First-principles data

titanium(IV) oxide (space group I4₁/amd), anatase structure, in shear on (010) along [100], other stresses relaxed by RPBE (remark: not checked against measurements; in r2SCAN an instability sets in before the peak) → critical engineering shear strain at the stress peak 35 %